Calculated properties

With HSE06 ΔSCF on r²SCAN+rVV10 geometries, we obtain for a C atom (in C4H11O2Si; bonded to 2 H and 2 C) of the adsorbed product of the step O-Si(nPr)(OMe)2* + H2O → O-Si(nPr)(OH)(OMe)* + MeOH (earlier: Si(nPr)(OMe)3 binds at O-H and loses OMe as MeOH) on amorphous SiO2 with 4.1 OH per nm² (coverage 0.69 per nm²) (remark: its lab check passed, but had no case like this; one small patch, and a learned potential made the glass; the surface is metastable, as it has a lower form; the product may have lower forms) a BE(C 1s) relative to E$_{vac}$ of the surface prior to adsorption (single-line experimental calibration) of 290.07 eV.